DFT results

## InSb2O4Br [P4/mmm], neutral O vacancy defect, 32-atom cell, from the pure elements
HSE06 hybrid DFT results
remark: doubtful: it includes the strain energy of another functional's geometry
formation energy: 4.25 eV

## ScPt2Zn [I4/mmm], neutral Zn vacancy defect, 32-atom cell, from the pure elements
GGA-PBEsol results
formation energy: 1.57 eV

## Sr4Cu3Ga [Pmm2], neutral Sr vacancy defect (next to 7 Cu and 6 Sr), 32-atom cell, from the pure elements
vdW-DF2 results
remark: doubtful: it includes the strain energy of another functional's geometry
formation energy: 1.66 eV

## YAg7Al5 [C2], neutral Ag on the Al site (site 1 of 3), 26-atom cell, from the pure elements
AM05 results
remark: doubtful: it includes the strain energy of another functional's geometry
formation energy: -0.06 eV